DFT results

Nb5C2N3 (space group Cm), neutral C interstitial, 30-atom cell, from the pure elements | r²SCAN | energy of formation: 1.9 eV
(11-20) ferroelectric LiO3Ta surface (space group R3c, #161), 10.4 Å thick | WC | IP: 6.7 eV
(0 0 1) rocksalt FRb surface, 11.5 Å thick | SevenNet-0 (machine-learned potential) | surface energy: 0.1 J/m^2
Fe3Mn2, (001)-oriented slab, thickness ≈ 13 Å, indexed as {310} in the underlying cubic cell | GGA-PBEsol | magnetization M: 1.9 Bohr magnetons per atom
MoSe4W (space group C2/m, #12), two-dimensional crystal, thickness 1 layer | PBE0@PBE | conduction band minimum below the vacuum level: 3.0 eV
beta-GaS (space group P63/mmc) | r2SCAN+D3(BJ) | lattice parameter along the a axis: 3.575 Å | lattice constant c: 15.53 Å | theoretical density: 3.933 g/cm3 | average nearest-neighbor distance ⟨d_NN⟩: 2.325 Å | avg. interlayer spacing: 7.765 Å; vs measured: a = 3.586 Å (GaS type), density = 3.86 g/cm³ (hexagonal (lamellar))
Rh2O3 (space group R-3c) | HSE06@PBE | calculated energy band gap: 2.0 eV; vs measured: optical gap = 1.22 eV (corundum, 298 K, indirect, reflectance)
(0001) ilmenite MgO3Sn surface, 18.8 Å thick | PBE+D3(BJ) | IP: 6.1 eV
Mn2NbO7V (space group Cm, #8) | r2SCAN+rVV10 | direction-averaged hole mass m_h (harmonic mean): 1.347 m_0 | maximum local spin moment: 3.922 Bohr magnetons
HgIn, (11-20)-oriented slab, approx. thickness 7 Å, Tl instead of the outermost Hg | LDA | work function: 4.1 eV
GaAlAsSb (space group P3m1) | GGA-PBE | calculated largest spacing between adjacent energy levels near the Fermi level: 0.280 eV | calculated energy gap between occupied and unoccupied states: 0.280 eV
Al10TaW (space group P312, #149), neutral Al-site vacancy (site 1 of 5), calculated in a cell of 36 atoms | r²SCAN (remark: doubtful) | electronic density of states near the Fermi level (within about 0.4 eV): 0.352 states/eV per atom
(11-20) Mg2N2Sr surface (space group P-3m1, #164), 5.5 Å thick | GGA-PBE | conduction band minimum below the vacuum level: 3.2 eV
(0 1 0) AgNi3Zn4 surface (space group Cmmm, #65), 6.0 Å thick | LDA | electronic density of states near the Fermi level (within about 0.2 eV): 0.526 states/eV per atom
Rh2Si2Th (space group I4/mmm, #139), substitutional Bi on the Si site, 1/10 substitution | r²SCAN | electronic density of states near the Fermi level (within about 0.4 eV): 0.543 states/eV per atom
1T-TiSe2 (space group P-3m1) | PBE+D3(BJ) | lattice parameter along the a axis: 3.483 Å | lattice constant c: 5.863 Å; vs measured: a = 3.53, c = 6 Å (CdI2 type)